According to HSE06, Y2SH4 (space group R-3m) has an enthalpy of formation of -1.16 eV per atom.
At the PBEsol level, WRuAg2 (space group Ama2) shows an enthalpy of formation of 0.52 eV per atom.
According to r2SCAN, NiAsS4 (space group C2/m) (remark: doubtful: it includes the strain energy of another functional's geometry) has an enthalpy of formation of -0.16 eV per atom.
According to PBEsol, Sn<sub>2</sub>CuIn (space group P4/mmm) has an enthalpy of formation of 0.19 eV per atom.